First-principles data

compound & space group & functional & remark & excess enthalpy over a mechanical mixture of P4/mmm Ti$_{3}$NbPd$_{2}$ and P4/mmm Ti$_{3}$NbPt$_{2}$ [meV atom⁻¹] \\
\hline
Ti$_{3}$NbPdPt & I4/mmm & optB88-vdW & doubtful: it includes the strain energy of another functional's geometry & -15.24 \\